First-principles data

manganese thiogallate in I-42m, no. 121
functional: r2SCAN shifted to the HSE06 gap
real part of the refractive index at 589 nm with the electric field perpendicular to c: 2.39
refractive index at 589 nm for light polarized along c: 2.45

Ga10IrLa2 in I4/mmm, no. 139
functional: DFT (r2SCAN)
volume per atom: 19.5 Å3/atom

Hg2InKS4 in I222, no. 23
functional: hybrid DFT (HSE06)
calculated smallest direct band-gap energy E_g,dir: 2.89 eV
calculated band gap including spin-orbit coupling: 2.59 eV
calculated min. direct gap (incl. SOC): 2.89 eV

CaNpO6Sc in P-31c, no. 163
functional: DFT (r2SCAN)
valence-band hole effective mass within the ab plane: 3.9 m_e
m*_h,∥c: 3.1 m_e

Ag9Al2Mg in P4/mmm, no. 123
functional: DFT (r2SCAN)
ħω_p (intraband, unscreened): 7.66 eV
lowest bare plasma energy over all polarisations: 7.18 eV
Q_LSP (−ε′/ε″) at 633 nm: 2.1
α_s (opaque sample): 17 %
T_lum (film thickness 10 nm): 43 %
hyperbolic bandwidth: 0.00 eV

F12K6Tl in R-3, no. 148
functional: DFT (r2SCAN)
total spin moment M_spin with spin–orbit coupling (SOC): 3.00 μB per formula unit

FeTaZn in R-3m, no. 166
functional: DFT (r2SCAN)
average Ta Bader charge: 0.74 e
average Fe Bader charge: -0.38 e
average Zn Bader charge: -0.36 e

Mg2ZnZr in Pmmm, no. 47
functional: DFT (r2SCAN)
reflection dip wavelength λ_dip: 410 nm
reflectivity at the dip wavelength: 41 %